| compound | case | functional | remark | highest single-atom magnesium recoil energy in the target [eV] | highest single-atom oxygen recoil energy in the target [eV] |
|---|---|---|---|---|---|
| clean MgO(100) surface | one impact of a neutral 35 eV Ar atom, incident along the normal, aimed at a point 0.1 Å from the highest Mg atom, on a line that passes 0.10 Å from Mg at the top and 0.09 Å from O 2.1 Å below the top, slab at 0 K | r²SCAN molecular dynamics | the total energy wasn't well conserved; one trajectory, not a mean | 19.70 | 16.50 |